First-principles data

orthorhombic ordered HgSe0.5Te0.5(100) [#31] (slab thickness = 4.5 Å) was studied in mBEEF, where its ionization potential equals 5.46 eV.

Within HSE12, hexagonal GaRhMg2 [#194] is found to have an electronic density of states near the Fermi level (within about 0.4 eV) of 0.428 states/eV per atom.

A nanosheet of ZrSe2I2 was studied in DFT (PBEsol), where its ionization potential equals 5.78 eV.

rhombohedral CaI2 (calcium iodide) [#166] was studied in r2SCAN+D3(BJ), where its a-axis length equals 4.478 Å and its lattice parameter c equals 21.10 Å.

trigonal LaMg2As2(11-20) [#164] (slab thickness = 10.9 Å) was studied in r2SCAN meta-GGA, where its surface energy equals 0.94 J m⁻².

Within DFT (PBEsol), tetragonal NiCrSrP2 [#119] (remark: without LO-TO splitting) is found to have a highest optical phonon frequency at Γ of 423 cm-1.

rhombohedral GaIn3P2Sb2(11-20) [#160] (slab thickness = 10.8 Å) was studied in HSE06 hybrid DFT (remark: doubtful: it includes the strain energy of another functional's geometry), where its surface energy equals 0.48 J m⁻².

Within PET-OMat-S (machine-learned potential), Te substituting for As (site 1 of 3) in SrPt4As6 [C2/c] (1 in 24) is found to have an energy of substitution of 0.34 eV.